DFT results

ZnSrPH (P4/nmm) | DFT-r2SCAN | enthalpy of formation: -0.79 eV per atom
Ta3Ru5B2 (P4/mbm) | DFT-r2SCAN | incompressibility: 305 GPa
SnSc4N3 (P63/mmc) | DFT-r2SCAN | imaginary dielectric function ε2 (interband only) at 3 eV: 7.0 | imaginary dielectric function ε2 (interband only) at 5 eV: 7.1
SnBa2SbAs (P21/m) | r²SCAN+rVV10 | C46: -4.2 GPa
ReHoBa2O6 (Fm-3m) | DFT-r2SCAN | color coordinate L*: 37 | CIELAB a*: -4 | CIELAB b* (+ yellow, − blue): -12 | metric chroma C*ab: 12
EuAmV2O8 (I-4m2) | DFT-r2SCAN | Eu 5d orbital occupancy per atom: 1.0 | europium 5d band centre (filled states only, Fermi level at zero): -4.17 eV | Eu 4f orbital occupancy per atom: 6.3 | europium 4f band centre (filled states only, Fermi level at zero): -1.10 eV | Am 6d orbital occupancy per atom: 1.2 | americium 6d band centre (filled states only, Fermi level at zero): -4.33 eV
In5Sn2Bi (Pbam), 119Sn Mössbauer spectrum | DFT-r2SCAN | Sn isomer shift relative to CaSnO3 or SnO2: 2.46 mm/s | quadrupole splitting (QS) at the Sn site: 0.51 mm/s | principal component of the electric field gradient at the tin site: -5.77 ×10²¹ V/m² | EFG asymmetry parameter η at the Sn site: 0.60
CaAgP3O9 (P-1) | DFT-r2SCAN | conduction-band effective mass: 0.63 mₑ
LiAcC2O6 (C2/c) | DFT-r2SCAN | C44: 43.2 GPa | C55: 43.5 GPa | C66: 47.4 GPa | C15: 19.6 GPa | C25: 7.5 GPa | C35: 18.6 GPa
Fe5Co3CaSr7O24 (Cm) | r²SCAN+U | closest Co–O contact distance: 1.79 Å | closest Fe–O contact distance: 1.84 Å | closest Ca–O contact distance: 2.60 Å | closest Sr–O contact distance: 2.67 Å
SnZr3O8 (P-43m) | r²SCAN+SOC | bandgap (r2SCAN, SOC included): 4.63 eV
CuLi3At4 (I-42m) | DFT-r2SCAN | bandgap (r2SCAN, SOC not included): 2.42 eV